DFT results

| crystal | symmetry | case | theory | result |
|---|---|---|---|---|
| CaNbB₄ | P6/mmm | - | r2SCAN-L | E_form -0.56 eV atom⁻¹ |
| MgZnAsI | R3̄m | - | HSE06+D3 | computed minimum direct band gap 1.972 eV |
| Rb₃TeH | Pm3̄m | - | HSE | computed bandgap energy 3.46 eV |
| MnCoRuSn | Pmmm | - | GGA-PBEsol | volume per atom 13.9 Å³ per atom |
| CdIn₂S₂Se₂ | C2 | - | r²SCAN | E_form -0.76 eV atom⁻¹ |
| Hf₂LiIn | P4/mmm | - | PET-OMat-S (machine-learned potential) | E_form 0.11 eV atom⁻¹ |
| Y₂C₃N₆ | C2/m | (001)-plane biaxial strain: +2.4% | r²SCAN | a 14.64 Å; cell length b 3.870 Å; unit-cell parameter c 5.187 Å; mass density 3.391 g/cm³; average distance from each atom to its closest neighbor 1.425 Å; shortest bond length from N to its first coordination sphere 1.211 Å |
| NaBHfO₄ | I4̄ | - | HISS | volume per atom 13.6 Å³ per atom |
| VCrB₂ | Amm2 | pressurized to 2.5 GPa | GAM | computed bandgap energy 0.00 eV |
| TaCuAl | P6̄2m | keeping the TaIrAl lattice | HSE | density of states N(E) averaged over approximately EF ± 0.2 eV 0.560 states/eV per atom |
| BaSrZnAs2 | Cmc21 | - | HSE | computed minimum direct band gap 1.105 eV; directional harmonic mean hole mass ⟨1/mh*⟩⁻¹ 0.287 m₀ |
| Cr₂Pt₄NiPd | I4/mmm | - | r2SCAN+rVV10 | E_form -0.27 eV atom⁻¹ |